Formula  Space group  System  Method  Remark  Result
MgHgSe2  I-42d  -1% uniaxial strain along [001]  HSE06  -  theoretical band gap 1.62 eV
Cr2RuIr5  I4/mmm  -  WC  -  density of states within about 0.4 eV of the Fermi level 0.835 states/eV per atom; spin polarisation near the Fermi level 30.05 %; largest spin moment on one atom 1.535 μB
Fe2AlSi  P4/mmm  -2.4% biaxial strain parallel to (100)  MACE-MPA-0 (machine-learned potential)  -  energy relative to the unstrained cell 16.06 meV/atom; mean in-plane stress, positive in tension -10.14 GPa
K2SnHfSe4  P2/m  -  PET-MAD-S 1.6 (machine-learned potential)  -  bulk modulus 39 GPa
WAl  Pm-3m  -  HSE06  -  density of states within about 0.4 eV of the Fermi level 0.932 states/eV per atom
In4SiO8  C2/m  -  r2SCAN  without LO-TO splitting  highest zone-center phonon 898 cm-1
Sr2In2O5  C2/m  -  PBEsol  -  lowest optical phonon at the zone centre (negative if imaginary) 102.2 cm⁻¹; mean electronic relative permittivity 4.496; mean lattice thermal conductivity at 300 K 5.362 W/(m K); mean lattice thermal conductivity at 300 K with a single isotope of each element 5.367 W/(m K); long-wavelength refractive index (mean over directions) 2.120
Zn4InGaO7  P63/mmc  +1% uniaxial strain along [1-100]  r2SCAN  -  energy relative to the unstrained cell 0.543 meV/atom; uniaxial stress, positive in tension 1.490 GPa